Task: estimate the DFT-r2SCAN result for the (10-10) surface of ZrNiGa [P-62m] (5.9 Å film).
Answer: electron work function 3.8 eV

Q: What does DFT-PBEsol give for the (010) surface of Zr8N2O [C2/m] (3.8 Å film)?
A: The electron work function is 3.2 eV.

Task: estimate the HISS result for a (100) film of ScNiC2 (about 8 Å thick, with Cu for the outermost Ni).
Answer: electron work function 4.2 eV

Task: estimate the rVV10 result for a sheet of WSnS4 [Cm] (4 layers).
Answer: electron work function 6.0 eV

Task: estimate the DFT-HSE06 result for the (11-20) surface of HfZrO [P3m1] (6.5 Å film).
Answer: electron work function 2.8 eV

Task: estimate the vdW-DF2 result for the (010) surface of CoAsS [Pmn21] (13.6 Å film).
Answer: electron work function 4.6 eV

Q: What does optB86b-vdW give for the (110) surface plane of Mg₃IrAu₂ [P4/mmm] (film 4.4 angstroms in thickness)?
A: The electron work function is 3.8 eV.

Task: estimate the DFT-HSE06 result for a slab cut parallel to the (001) plane of HfVO₄ (thickness ≈ 10 Å, indexed as {110} in the underlying tetragonal cell, S substituted for the outermost O) (remark: doubtful: the k-mesh, or the interpolation on it, may be too coarse).
Answer: electron work function 7.1 eV

Q: What does DFT-r2SCAN give for the (100) surface plane of SrNbO₃ [I4/mcm] (film 11.3 angstroms in thickness)?
A: The electron work function is 2.6 eV.

Q: What does optPBE-vdW give for the (110) surface plane of Ir₂AuZn₃ [P4/mmm] (film 8.7 angstroms in thickness)?
A: The electron work function is 5.1 eV.

Q: What does r2SCAN+SOC give for the (001) surface plane of LaIrGe₂ [Cmcm] (film 8.7 angstroms in thickness)?
A: The electron work function is 4.0 eV.

Task: estimate the DFT-HSE06 result for the (11-20) surface plane of ordered Sn₀.₂₅Ge₀.₇₅ [R-3] (film 10.3 angstroms in thickness).
Answer: electron work function 4.7 eV

Task: estimate the TM result for the (100) surface plane of NbIr [Pmma] (film 6.8 angstroms in thickness).
Answer: electron work function 4.6 eV

Task: estimate the DFT-PBEsol result for the (110) surface plane of HfTiNbSi₆ [Imm2] (film 6.9 angstroms in thickness).
Answer: electron work function 3.9 eV

Q: What does DFT-HSE06 give for the (11-20) surface plane of AgCuAl₄ [P3m1] (film 8.5 angstroms in thickness)?
A: The electron work function is 4.0 eV.

Task: estimate the DFT-HSE06 result for the (101) surface plane of Zr₂Ta₂Rh [I4/mmm] (film 9.7 angstroms in thickness).
Answer: electron work function 3.0 eV

Task: estimate the DFT-PBEsol result for the (110) surface plane of HfFeIrGa [F-43m] (film 4.3 angstroms in thickness).
Answer: electron work function 4.1 eV

Task: estimate the DFT (LDA) result for the (110) surface plane of IrRh₂Pt [P4/mmm] (film 9.6 angstroms in thickness).
Answer: electron work function 5.4 eV

Q: What does rev-vdW-DF2 give for the (110) surface plane of RuCuZn₂ [Fm-3m] (film 8.3 angstroms in thickness)?
A: The electron work function is 4.8 eV.

Q: What does MS-PBEl give for V_Hf⁰ (next to 3 Se and 3 Te) in a sheet of Hf₂TiSe₄Te₂ (supercell of 27 atoms) (remark: doubtful)?
A: The electron work function is 5.3 eV.

Task: estimate the vdW-DF-cx result for the (001) surface of CaMg4Au2 [P42/mnm] (4.4 Å film) (remark: doubtful).
Answer: electron work function 3.0 eV

Task: estimate the HSE12 result for the (110) surface plane of AuZn₂Ga [P4/mmm] (film 9.8 angstroms in thickness).
Answer: electron work function 4.3 eV

Task: estimate the HISS+SOC result for the (10-10) surface plane of ScPtNiGa [P6₃mc] (film 10.8 angstroms in thickness).
Answer: electron work function 3.8 eV

Task: estimate the DFT-PBEsol result for P_S⁰ (site 3 of 3) in a sheet of AgP₂VS₆ (supercell of 20 atoms) (remark: not the ground state).
Answer: electron work function 5.5 eV

Q: What does MVS give for the (11-20) surface plane of CoPtNi₃ [R3m] (film 7.7 angstroms in thickness)?
A: The electron work function is 4.4 eV.

Task: estimate the DFT-HSE06 result for the (110) surface plane of Ag₄Zn₅Al [P4/mmm] (film 5.9 angstroms in thickness).
Answer: electron work function 4.3 eV

Q: What does DFT-PBEsol give for I_S (site 1 of 2) in a sheet of Mo₂S₂SeTe (1/12 substitution) (remark: doubtful)?
A: The electron work function is 3.6 eV.

Task: estimate the DFT-PBEsol result for the (010) surface plane of BaAgF₆ [C2/m] (film 11.5 angstroms in thickness).
Answer: electron work function 7.8 eV

Task: estimate the DFT-PBEsol result for the (010) surface of Y4CuIn [P21/m] (10.4 Å film).
Answer: electron work function 2.7 eV

Q: What does DFT (LDA) give for the (10-10) surface plane of Rh₂Ga₂Ge [P-3m1] (film 14.3 angstroms in thickness)?
A: The electron work function is 4.8 eV.

Q: What does mBEEF give for the (110) surface plane of LiTl [Pm-3m] (film 21.7 angstroms in thickness)?
A: The electron work function is 3.7 eV.

Task: estimate the DFT-HSE06 result for the (001) surface plane of Ba₂MoO₄ [I4/mmm] (film 13.5 angstroms in thickness) (remark: doubtful: the cell, or its vacuum, may be too small for this result).
Answer: electron work function 0.9 eV